r2SCAN+rVV10 predicts that Cs2 Pd1 Sn2 Te9 Tl2 (No. 127) has a net magnetic moment μ of 0.00 μB/atom.

r2SCAN gives C4 Re1 Sc2 Ta1 (No. 194) a net magnetic moment μ of 0.00 μB/atom.